At the r²SCAN ΔSCF on r²SCAN+rVV10 geometries level, a surface Co atom (bonded to 9 Co, and to 2 C and Co of the adsorbate; 0.3 Å above the adsorbate-free surface's top heavy atom) beside the adsorbed product of the step CCTBA → CO* + C11H10Co2O5* (CCTBA dissociates at its Co-C bond) on bare Co(0001) (coverage 1.19 per nm²) (remark: its lab check passed, but had no case like this; its calibration, in a metal, may not carry over; the product may have lower forms; about the mean of a spin-split line) shows a Co 2p3/2 BE (vs. EF, one-point calibration to experiment) of 778.09 eV.